DFT results

We ran r2SCAN+U on NpNiAg$_{2}$O$_{6}$ (R-3) and found that its theoretical E$_{g}$^SOC is 0.00 eV.

When LiCs$_{2}$PO$_{4}$ (Cmc2$_{1}$) is calculated with r2SCAN shifted to the HSE06 gap, the photon energy hν at the 1 per micron onset of direct absorption is 7.09 eV, the theoretical absorption threshold measured from the band-gap energy is 0.80 eV, the photon energy hν at the 10 per micron onset of direct absorption is 7.32 eV, the α at 589 nm (direct transitions only) is 0.00 per μm and the photovoltaic efficiency limit of a 0.5 μm film from direct optical transitions is 0.0 %.

We ran r2SCAN meta-GGA on Pt$_{4}$PdSc$_{5}$ (P4/mmm) and found that its Drude plasma frequency is 6.49 eV, its RMS Fermi velocity is 7.24 ×10⁵ m/s, its product of electrical resistivity ρ and carrier mean free path λ is 8.74 ×10⁻¹⁶ Ω m², its lowest Drude plasma frequency is 5.92 eV, its maximum plasma frequency is 6.76 eV and its product of bulk resistivity and mean free path (ρ$_{0λ}$) along the optimal axis is 8.12 ×10⁻¹⁶ Ω m².

We ran r2SCAN meta-GGA on rhombohedral lithium zirconium phosphate and found that its n(Zr 4d) per atom summed over filled states is 1.7, its mean energy of the filled zirconium 4d states measured from the valence band edge is -3.98 eV, its n(P 3p) per atom summed over filled states is 1.0, its mean energy of the filled phosphorus 3p states measured from the valence band edge is -5.09 eV, its n(O 2p) per atom summed over filled states is 5.0 and its mean energy of the filled oxygen 2p states measured from the valence band edge is -2.75 eV.

We ran r2SCAN+U on Mo$_{2}$VO$_{6}$ (P4$_{2}$/mnm) and found that its worst-axis resistivity scaling figure of merit ρ$_{0}$ × λ is 125 ×10⁻¹⁶ Ω m² and its spin polarization P of the electric current is 100 %.

We ran r2SCAN meta-GGA on Ga$_{4}$Ni$_{6}$Sr (P-6m2) and found that its n(Ni 3d) per atom summed over filled states is 8.9, its occupied Ni 3d band centre relative to E$_{F}$ is -1.83 eV, its n(Ga 4s) per atom summed over filled states is 1.3, its occupied Ga 4s band centre relative to E$_{F}$ is -6.87 eV, its n(Ga 4p) per atom summed over filled states is 2.5 and its occupied Ga 4p band centre relative to E$_{F}$ is -3.44 eV.

When InNi$_{2}$La$_{5}$ (I4/mcm) is calculated with r2SCAN meta-GGA, the mean atoms-in-molecules (AIM) charge on La is 0.95 e, the mean atoms-in-molecules (AIM) charge on Ni is -1.48 e and the mean atoms-in-molecules (AIM) charge on In is -1.79 e.

When Bi$_{2}$AgSbS$_{5}$ (Cmc2$_{1}$) is calculated with r2SCAN+rVV10, the DOS effective mass m$_{d}$* of the conduction band is 0.32 m0, the effective DOS N$_{c}$ (T = 300 K) is 4.6e+18 per cm³, the energy separation to the next conduction band is 0.40 eV, the valence-band hole effective mass is 0.62 m0, the valence-band density-of-states effective mass is 0.95 m0 and the valence-band effective DOS at 300 K is 2.3e+19 per cm³.